{"formula": "As replacing Ga near the interface between a HfO2 overlayer and GaAs(110)", "case": "7.1 Å into the GaAs from interface 2, the lower (110) face of GaAs against HfO2, at a site bonded to 4 As", "xc": "TASK", "remark": "one site in one model; shallow levels aren't counted", "thermodynamically stable charge state for E_F at the GaAs valence band maximum [e]": 2, "equilibrium charge state with E_F at the conduction band edge of GaAs [e]": -2}
{"formula": "As vacancy near the interface of pseudomorphic Al0.25Ga0.75As on GaAs(001)", "case": "5.0 Å into the Al0.25Ga0.75As from interface 1, at a site bonded to 1 Al + 3 Ga", "xc": "r²SCAN", "remark": "one site in one model; shallow levels aren't counted; the defect moves or rebonds away from this site; includes a wider rearrangement of the stack", "thermodynamically stable charge state for E_F at the GaAs valence band maximum [e]": 1, "equilibrium charge state with E_F at the conduction band edge of GaAs [e]": -3}
{"formula": "H_i near the interface of In0.5Ga0.5P grown pseudomorphically on GaAs(001)", "case": "4.2 Å into the GaAs from interface 1, bonded to 1 As + 1 Ga at charge +1, bonded to 1 Ga at charge -1", "xc": "HISS", "remark": "one site in one model; shallow levels aren't counted", "thermodynamically stable charge state for E_F at the GaAs valence band maximum [e]": 1, "equilibrium charge state with E_F at the conduction band edge of GaAs [e]": -1}